Simulation summary

At the HSE06 level, monoclinic ScKSiSe2S2 (space group No. 4) shows a density ρ of 3.146 g/cc, an avg. NN distance r_NN of 2.379 Å, a lattice parameter a of 6.305 Å, a b-axis length of 6.649 Å, a lattice parameter c of 8.961 Å and a cell angle beta (conventional cell) of 110.1 degrees. At the MVS level, orthorhombic In2B2NAs3 (space group No. 38) shows a mean density of states in a window of roughly ±0.2 eV centred on E_F of 0.366 states/eV per atom. At the GAM level, rhombohedral BiGaSe2 (space group No. 166) (remark: doubtful: the gap is so narrow that the bands may be inverted) shows a m_e* of 0.12 m0. At the PBEsol level, tetragonal Pt4Zr3Sb2As2 (space group No. 121) shows a ΔE_f of -0.84 eV per atom.